Compound; Symmetry; Functional; Calculated bandgap energy [eV]
CoNiZnSn; F-43m; HSE06; 0.0